Simulation summary

crystal, symmetry, case, functional, remark, "axial component of the ⁴⁷Ti hyperfine tensor, (A∥ − a_iso)/2 [MHz]"
hafnium(IV) silicate (HfSiO₄), I4₁/amd, "titanium–phosphorus complex (Ti_Hf–P_Si), charge -3, spin 1, about C1 symmetry, nucleus: Ti with 7 O at 2.10 to 2.44 Å, part of the defect and with the most spin", r2SCAN on HSE06 geometries, "transition-metal guests' couplings missed their lab check; the orbital term is left out, and may be large; in a test radical the isotropic part was over 25% off the all-electron value", -4.33
monoclinic HfO2, P21/c, "In on Hf's site next to Ti on Hf's site, charge 0, spin 1/2, about C1 symmetry, nucleus: Ti with 7 O at 1.89 to 2.27 Å, part of the defect, 2.05 Å from the atom with the most spin", r2SCAN on HSE06 geometries, "transition-metal guests' couplings missed their lab check; a lower, rearranged state exists; the orbital term is left out, and may be large; in a test radical the isotropic part was over 25% off the all-electron value", -0.26